Calculated properties

Calculations on Sn5Te6 (R-3m) with r2SCAN yield a V/N of 32.7 Å³ per atom.
As measured, BaGeO3 (hexagonal) has a density of 4.73 g/cm³. With HSE06, we obtain for BaGeO$_3$ (P6$_3$cm) a calculated min. direct gap of 5.65 eV, a volumetric mass density of 5.98 g/cc and a ΔE vs. competing phases of 140 meV per atom.